DFT results

According to r²SCAN-L, Ag$_2$LaGeSi [I4mm] (biaxial ε$_∥$ = +1.2%, (001) plane) has a density of states N(E) averaged over approximately E$_F$ ± 0.2 eV of 0.274 states/eV per atom, an energy relative to the unstrained structure of 2.798 meV atom⁻¹ and an average in-plane stress (tensile positive) of 1.556 GPa.
At the AM05 level, Ga$_2$NAs [R3m] shows a density of states N(E) averaged over approximately E$_F$ ± 0.2 eV of 0.125 states/eV per atom.
At the vdW-DF3-opt2 level, Ta$_2$ZrMoSi$_2$ [Fmm2] shows a density of states N(E) averaged over approximately E$_F$ ± 0.2 eV of 0.649 states/eV per atom.
According to PBEsol+SOC, CdZr$_3$ [Pm-3m] has a density of states N(E) averaged over approximately E$_F$ ± 0.2 eV of 0.920 states/eV per atom and a Fermi-surface average of v$_F$ of 2.879 10⁵ m/s.
According to OFR2, ZnPt$_2$Y$_2$ [Immm] has a density of states N(E) averaged over approximately E$_F$ ± 0.2 eV of 0.666 states/eV per atom.
According to PBEsol+SOC, ZnFe$_2$MnN [P4/mmm] (biaxial ε$_∥$ = -1%, (110) plane) has a density of states N(E) averaged over approximately E$_F$ ± 0.2 eV of 1.185 states/eV per atom, a maximum local spin moment of 2.496 μ_B and a maximum absolute site-resolved orbital moment m$_{orb}$ of 0.061 μ_B.
At the TASK level, Cu$_2$CdMgO$_4$ [R3m] shows a density of states N(E) averaged over approximately E$_F$ ± 0.2 eV of 0.343 states/eV per atom, a spin polarization near E$_F$ of -91.15 % and a maximum local spin moment of 0.630 μ_B.
According to hybrid DFT (HSE06), D019 Co$_3$W (-1% [0001] uniaxial strain) has a density of states N(E) averaged over approximately E$_F$ ± 0.2 eV of 0.255 states/eV per atom, a spin polarization near E$_F$ of -16.78 % and a maximum local spin moment of 1.167 μ_B.